Calculated properties

According to LDA, a 2 QL α-In2Se3 film (AcBbA BcCaB from bottom to top, four-coordinate sides face to face) (under a vertical pressure of 0.5 GPa, sites lettered from the bottom, anions in capitals) (remark: not checked against measurements; a layer's own planes slip at some shifts, so it may keep its form only by symmetry) has an interlayer spacing between the facing atomic planes of 2.811 Å, an electrostatic potential step (vacuum above minus below) of -15.8 mV, an interlayer shear mode of rigid layers of 14.6 cm-1, an interlayer breathing mode of rigid layers of 25.4 cm-1 and a mean electrostatic potential at the upper layer's atoms minus the lower's of -17.6 mV.